{"formula": "amorphous indium gallium zinc oxide with an atomic ratio of In:Ga:Zn = 3:1:2", "case": "O atom (bonded to 3 In and 1 Zn at 2.09 to 2.31 Å), quenched structure 7, no defects", "xc": "HSE06 on r2SCAN geometries", "remark": "such values missed their lab check; a learned potential made the glass", "¹⁷O QCC (C_Q) [MHz]": -2.30}
{"formula": "amorphous InGaZnO4", "case": "O atom (bonded to 1 In and 2 Ga; 3.28 Å from the defect) at an O vacancy (charge +2; the missing O was bonded to 1 Ga and 3 Zn; nearest metals Zn at 2.1 Å, Zn at 2.1 Å, Ga at 2.1 Å, Zn at 2.3 Å and Ga at 3.1 Å)", "xc": "r²SCAN", "remark": "such values missed their lab check; a learned potential made the glass", "¹⁷O QCC (C_Q) [MHz]": 4.02, "ηQ": 0.62}
{"formula": "amorphous indium gallium zinc oxide with an atomic ratio of In:Ga:Zn = 2:1:1", "case": "O atom (bonded to 1 In and 2 Ga at 1.87 to 2.15 Å), quenched structure 7, no defects", "xc": "HSE06 on r2SCAN geometries", "remark": "such values missed their lab check; a learned potential made the glass", "¹⁷O QCC (C_Q) [MHz]": 6.31}
{"formula": "glassy Ga2O3", "case": "O atom (bonded to 3 Ga at 1.89 to 1.95 Å), quenched structure 2, no defects", "xc": "r2SCAN with semicore states", "remark": "such values missed their lab check; a learned potential made the glass", "¹⁷O QCC (C_Q) [MHz]": 5.64}
{"formula": "amorphous Ga-Zn-O with Ga:Zn = 5:1", "case": "O atom (bonded to 2 Ga and 1 Zn; 3.66 Å from the defect) at an O vacancy holding one H (charge -1; as H on metal; the missing O was bonded to 3 Ga; nearest metals Ga at 1.6 Å, Ga at 1.8 Å, Ga at 2.1 Å, Ga at 3.4 Å and Ga at 3.4 Å)", "xc": "HSE06 on r2SCAN geometries", "remark": "such values missed their lab check; a learned potential made the glass; metals trap two of the electrons, and in HSE06 such forms are almost never as stable as charge +1", "¹⁷O QCC (C_Q) [MHz]": 5.41}
{"formula": "amorphous indium gallium zinc oxide with an atomic ratio of In:Ga:Zn = 1:1:2", "case": "O atom (bonded to 1 In and 2 Ga; 2.95 Å from the defect) at interstitial H (charge +1; as a hydroxyl; nearest metals Zn at 2.6 Å, In at 2.6 Å, In at 2.8 Å, Zn at 2.8 Å and Ga at 3.0 Å)", "xc": "HSE06 on r2SCAN geometries", "remark": "such values missed their lab check; a learned potential made the glass", "¹⁷O QCC (C_Q) [MHz]": 5.28}
{"formula": "amorphous In-Ga-O with In:Ga = 1:5", "case": "O atom (bonded to 2 In and 2 Ga; to 1 In and 2 Ga without the defect; 2.42 Å from the defect) at interstitial H (charge -1; as H on metal; nearest metals Ga at 1.7 Å, Ga at 1.8 Å, Ga at 2.3 Å, Ga at 2.8 Å and In at 3.3 Å)", "xc": "r²SCAN", "remark": "such values missed their lab check; a learned potential made the glass; usually not the lowest form at this charge", "¹⁷O QCC (C_Q) [MHz]": 3.07, "ηQ": 0.82}
{"formula": "amorphous indium gallium zinc oxide with an atomic ratio of In:Ga:Zn = 3:1:1", "case": "O atom (bonded to 4 In; 3.08 Å from the defect) at an O vacancy holding one H (charge -1; as H on metal; the missing O was bonded to 3 In; nearest metals In at 1.8 Å, In at 2.0 Å, In at 2.5 Å, Zn at 2.6 Å and In at 3.6 Å)", "xc": "HSE06 on r2SCAN geometries", "remark": "such values missed their lab check; a learned potential made the glass; metals trap two of the electrons, and in HSE06 such forms are almost never as stable as charge +1", "¹⁷O QCC (C_Q) [MHz]": 4.11}
{"formula": "amorphous In-Zn oxide (In:Zn = 1:1)", "case": "O atom (bonded to 2 In and 2 Zn; 3.40 Å from the defect) at interstitial H (charge -1; as H on metal; nearest metals Zn at 1.6 Å, In at 2.1 Å, In at 2.3 Å, Zn at 2.6 Å and Zn at 3.1 Å)", "xc": "LAK on r2SCAN geometries", "remark": "such values missed their lab check; a learned potential made the glass; usually not the lowest form at this charge; includes a lasting rearrangement of the glass", "¹⁷O QCC (C_Q) [MHz]": -1.56}
{"formula": "amorphous In-Zn oxide (In:Zn = 5:1)", "case": "O atom (bonded to 3 In and 1 Zn; 2.74 Å from the defect) at an O vacancy holding one H (charge -1; as H on metal; the missing O was bonded to 3 In; nearest metals In at 1.9 Å, In at 2.0 Å, In at 2.4 Å, In at 2.7 Å and Zn at 4.0 Å)", "xc": "LAK on r2SCAN geometries", "remark": "such values missed their lab check; a learned potential made the glass; the structure isn't a minimum in HSE06; it may ionize in a larger cell; metals trap two of the electrons, and in HSE06 such forms are almost never as stable as charge +1", "¹⁷O QCC (C_Q) [MHz]": 2.06}
{"formula": "amorphous In-Ga-Zn oxide (In:Ga:Zn = 2:1:2)", "case": "O atom (bonded to 2 In and 1 Zn; 2.92 Å from the defect) at interstitial H (charge -1; as H on metal; nearest metals In at 1.9 Å, In at 2.0 Å, Zn at 3.1 Å, Zn at 3.3 Å and Zn at 3.5 Å)", "xc": "HSE06 on r2SCAN geometries", "remark": "such values missed their lab check; a learned potential made the glass; usually not the lowest form at this charge; includes a lasting rearrangement of the glass", "¹⁷O QCC (C_Q) [MHz]": 4.02}
{"formula": "amorphous In-Zn-O with In:Zn = 2:1", "case": "O atom (bonded to 4 In; 3.25 Å from the defect) at an O vacancy (charge +2; the missing O was bonded to 4 In; nearest metals In at 2.0 Å, In at 2.1 Å, In at 2.3 Å, In at 2.6 Å and In at 3.4 Å)", "xc": "HSE06 on r2SCAN geometries", "remark": "such values missed their lab check; a learned potential made the glass", "¹⁷O QCC (C_Q) [MHz]": -2.11}